| crystal | space group | functional | result |
|---|---|---|---|
| LaSc2Zn3 | P4/mmm | r2SCAN | average spin moment per La atom including induced moments 0.50 μ_B |
| ScTaS<sub>4</sub> | P2/m | r2SCAN+rVV10 | bulk modulus of elasticity 30.8 GPa |
| K<sub>2</sub>CuBr<sub>4</sub> | P4/mmm | r2SCAN+rVV10 | shear modulus 8.4 GPa; E-modulus 20.9 GPa; Poisson's ratio 0.25; D<sub>calc</sub> 3.34 g/cm³; bulk modulus of elasticity 13.9 GPa; universal elastic anisotropy index 0.37 |
| Na<sub>2</sub>EuMgSb<sub>2</sub> | Pmc2<sub>1</sub> | r2SCAN+U | Curie-Weiss temperature θ<sub>CW</sub> -8.4 K |